Relaxed structures from a DFT study of gaseous NbCl5(NMe3); name: pentachloro(trimethylamine)niobium

They can include metastable forms and fragments. An ion may have rearranged or come apart. Learned potentials proposed many of the starting structures.

The neutral form of NbCl5(NMe3) (3 C, 5 Cl, 9 H, 1 N and 1 Nb atoms, singlet), relaxed in ωB97X-D3(BJ):
19
pbc="F F F"
Nb 0.193 0.024 2.032
Cl 2.282 0.946 1.654
Cl 1.2 -2.059 1.906
Cl -1.861 -1.039 1.976
Cl 0.273 0.191 4.278
Cl -0.788 2.107 1.745
C -1.444 0.233 -0.881
N -0.044 -0.006 -0.448
C 0.371 -1.314 -1.006
C 0.788 1.044 -1.085
H -2.087 -0.582 -0.537
H -1.808 1.179 -0.466
H -1.479 0.28 -1.983
H -0.236 -2.113 -0.564
H 1.426 -1.499 -0.775
H 0.231 -1.311 -2.101
H 0.543 2.023 -0.657
H 1.849 0.835 -0.916
H 0.59 1.059 -2.171

The cation of NbCl5(NMe3) (3 C, 5 Cl, 9 H, 1 N and 1 Nb atoms, charge +1, doublet), relaxed in ωB97X-D3(BJ):
19
pbc="F F F"
Nb 0.295 -0.558 3.377
Cl -1.029 0.239 1.573
Cl -1.304 -2.025 3.882
Cl 0.146 1.433 4.365
Cl 1.88 -0.989 1.776
Cl 1.724 -1.378 4.922
C 1.01 1.083 -1.242
N -0.133 0.251 -1.536
C 0.007 -1.185 -1.541
C -1.414 0.857 -1.815
H 1.923 0.479 -1.205
H 1.087 1.874 -2.005
H 0.836 1.558 -0.26
H 0.37 -1.496 -0.546
H -0.952 -1.663 -1.768
H 0.771 -1.466 -2.287
H -1.386 1.929 -1.589
H -1.644 0.702 -2.885
H -2.188 0.353 -1.217

The anion of NbCl5(NMe3) (3 C, 5 Cl, 9 H, 1 N and 1 Nb atoms, charge -1, doublet), relaxed in ωB97X-D3(BJ):
19
pbc="F F F"
Nb 0.067 0.128 1.998
Cl 1.857 -1.406 1.746
Cl 1.688 1.93 1.918
Cl 0.122 0.096 4.34
Cl -1.608 -1.614 1.923
Cl -1.626 1.77 1.801
C 1.045 0.803 -1.066
N -0.021 -0.034 -0.488
C 0.167 -1.425 -0.949
C -1.324 0.421 -1.008
H 2.017 0.475 -0.676
H 1.038 0.723 -2.171
H 0.897 1.847 -0.766
H 1.164 -1.779 -0.667
H -0.582 -2.069 -0.474
H 0.057 -1.468 -2.05
H -1.466 1.484 -0.786
H -1.365 0.264 -2.103
H -2.127 -0.148 -0.521

The neutral form of NbCl4(NMe3) (3 C, 4 Cl, 9 H, 1 N and 1 Nb atoms, doublet), relaxed in ωB97X-D3(BJ):
18
pbc="F F F"
Nb -0.249 1.433 1.444
Cl -0.614 -0.337 2.865
Cl 1.989 1.854 1.134
Cl -0.558 3.06 3.055
Cl -1.861 2.283 0.055
C 1.083 -1.216 0.123
N 0.033 -0.241 -0.255
C 0.43 0.389 -1.534
C -1.233 -0.98 -0.454
H 1.192 -1.972 -0.674
H 2.039 -0.697 0.262
H 0.805 -1.716 1.058
H 0.575 -0.385 -2.308
H -0.35 1.085 -1.863
H 1.37 0.939 -1.395
H -1.535 -1.449 0.491
H -2.019 -0.288 -0.781
H -1.098 -1.762 -1.222

The cation of NbCl4(NMe3) (3 C, 4 Cl, 9 H, 1 N and 1 Nb atoms, charge +1, singlet), relaxed in ωB97X-D3(BJ):
18
pbc="F F F"
Nb 0.001 1.499 1.398
Cl 2.215 1.301 1.308
Cl -1.045 2.681 -0.169
Cl 0.005 3.131 2.919
Cl -1.169 0.069 2.635
C 0.654 -1.463 0.314
N 0 -0.231 -0.215
C 0.735 0.178 -1.447
C -1.39 -0.593 -0.616
H 0.635 -2.246 -0.459
H 1.698 -1.252 0.578
H 0.117 -1.825 1.198
H 0.714 -0.648 -2.174
H 0.257 1.057 -1.897
H 1.778 0.411 -1.205
H -1.955 -0.945 0.255
H -1.895 0.275 -1.056
H -1.354 -1.399 -1.365

The anion of NbCl4(NMe3) (3 C, 4 Cl, 9 H, 1 N and 1 Nb atoms, charge -1, triplet), relaxed in ωB97X-D3(BJ):
18
pbc="F F F"
Nb -0.228 1.443 1.47
Cl -0.79 -0.433 2.86
Cl 2.083 1.905 1.013
Cl -0.488 3.122 3.184
Cl -1.898 2.329 -0.011
C 1.086 -1.22 0.13
N 0.042 -0.265 -0.27
C 0.429 0.372 -1.538
C -1.226 -0.987 -0.46
H 1.218 -2 -0.647
H 2.032 -0.683 0.273
H 0.801 -1.693 1.078
H 0.556 -0.392 -2.333
H -0.348 1.086 -1.837
H 1.373 0.914 -1.397
H -1.517 -1.462 0.485
H -2.007 -0.275 -0.754
H -1.117 -1.762 -1.246
